Within r2SCANh, antiperovskite Ca3SnO in Pm-3m is found to have a formation enthalpy of -1.81 eV per atom. Within r2SCAN+rVV10, Ba3 O13 Sn4 Sr2 in Cmcm is found to have a formation enthalpy of -2.61 eV per atom. Within r2SCAN+U+rVV10, Al5 Cu4 O18 Si4 in Pm is found to have a formation enthalpy of -2.67 eV per atom. V2MoO7 in P-1 was studied in r2SCAN+U, where its formation enthalpy equals -2.20 eV per atom. Ag2 Ga9 Sr3 in Immm was studied in r2SCAN, where its formation enthalpy equals -0.41 eV per atom. Within r2SCANh, scheelite calcium tungstate is found to have a formation enthalpy of -2.85 eV per atom. As measured, CaWO4 (I41/a) has a formation enthalpy of -1645.2 kJ/mol, or -2.8418 eV/atom (single crystal, 298 K). As1 In1 S4 in I-4 was studied in HSE06+D3, where its formation enthalpy equals -0.28 eV per atom. O24 Sr8 Ti7 in P21/c was studied in r2SCAN+U, where its formation enthalpy equals -3.25 eV per atom. B6 Fe4 O13 in I-42m was studied in r2SCAN+U+rVV10, where its formation enthalpy equals -2.28 eV per atom. CaLuYO4 in Pnma was studied in r2SCAN, where its formation enthalpy equals -3.65 eV per atom. N4 Si2 Ti1 in R-3 was studied in HSE06, where its formation enthalpy equals -1.22 eV per atom. Ca1 F2 La1 O4 Ta1 in P-1 was studied in HSEsol, where its formation enthalpy equals -3.63 eV per atom. Within r2SCAN, Al1 Mg1 Pt2 in P4/mmm is found to have a formation enthalpy of -0.99 eV per atom. Within r2SCAN, Al1 Co3 Fe2 in P-3m1 is found to have a formation enthalpy of -0.34 eV per atom. Within r2SCAN, Br1 La4 P1 Sc4 Se10 in P1 is found to have a formation enthalpy of -2.10 eV per atom. Within HSE06+D3, zirconium difluoride (ZrF2) in P63/mmc is found to have a formation enthalpy of -2.96 eV per atom. Si1 Tc3 in P42/n was studied in PBEsol, where its formation enthalpy equals -0.29 eV per atom. Hf2 In1 Pt2 in P42/mnm was studied in r2SCAN, where its formation enthalpy equals -1.03 eV per atom. Ca1 O12 Pt3 Ti4 in Im-3 was studied in HSE06, where its formation enthalpy equals -2.26 eV per atom. Ba1 Cs1 In2 Ru8 Sn5 Ta3 in Pmm2 was studied in r2SCAN+rVV10, where its formation enthalpy equals -0.35 eV per atom. C40 tantalum digermanide was studied in HSE06, where its formation enthalpy equals -0.28 eV per atom. SrZn3Ti4O12 in Im-3 was studied in r2SCAN, where its formation enthalpy equals -2.81 eV per atom. Within r2SCAN, CuPt2O3 in Ama2 is found to have a formation enthalpy of -0.59 eV per atom. Within r2SCAN, L1₁-ordered PtCu is found to have a formation enthalpy of -0.19 eV per atom. Within r2SCAN+rVV10, Cs2 Se4 Zn1 Zr1 in Fddd is found to have a formation enthalpy of -1.40 eV per atom. Within HSE06, Mg23OsMo8O48 in R3 is found to have a formation enthalpy of -2.37 eV per atom. Within r2SCAN, La2 Na1 O6 Ta1 in P21/c is found to have a formation enthalpy of -3.35 eV per atom. Within vdW-DF-cx, β-gallium(II) sulfide in P63/mmc is found to have a formation enthalpy of -0.67 eV per atom. In experiments on it, the formation enthalpy is -209.2 kJ/mol (hexagonal, 298 K). Within r2SCAN, Ni16Si8C in P-1 (no spin) is found to have a formation enthalpy of -0.40 eV per atom. Cr2 Fe1 Li1 Mg1 O8 V1 in C2/m was studied in r2SCAN, where its formation enthalpy equals -2.41 eV per atom. Within r2SCAN+rVV10, ordered Sn0.2Ge0.4Si0.4 in C2/m is found to have a formation enthalpy of 0.07 eV per atom. In1 S3 Sb2 Se3 in Cm was studied in r2SCAN+rVV10, where its formation enthalpy equals -0.31 eV per atom.